With r2SCAN+rVV10, we obtain for the band of the bend of OH bonded to Si (the higher in wavenumber of 2 such; one mode per cell) at the reacting site after the step O-H* + HfCp2Cl2 → O-Hf(C5H5)2Cl* + HCl on α-cristobalite SiO2(101) with 4.9 single silanols per nm² (1.6 nm² cell) (remark: such values missed their lab check in r2SCAN+rVV10; the product may have lower forms) a harmonic normal-mode frequency of 1023 1/cm and a ν̃_harm with H replaced by ²H of 783 1/cm. With HSE06 at r2SCAN's lattice, we obtain for the C_Al–C_Al center in alpha-aluminum oxide (space group R-3c) (charge +4, Ci symmetry, local vibrational mode: the 3rd highest of 6, shared by the defect's C and C) (remark: its lab check passed, but had no case like this) a mode frequency (harmonic) of 1352 1/cm.